{"compound": "bixbyite diindium trioxide", "system": "Ga on the In site neighboring Mg on the In site, charge 0, spin 1/2, on the In site with 6 O at a mean 2.18 Å and the In site with 6 O at a mean 2.19 Å, about C1 symmetry, nucleus: In with 6 O at 2.11 to 2.33 Å, 2.33 Å from the atom with the most spin", "method": "DFT-HSE06", "remark": "a lower, rearranged state exists; the isotropic part lacks core polarization", "A_iso(¹¹⁵In) [MHz]": -52.0, "axial component of the ¹¹⁵In hyperfine tensor, (A∥ − a_iso)/2 [MHz]": -2.50}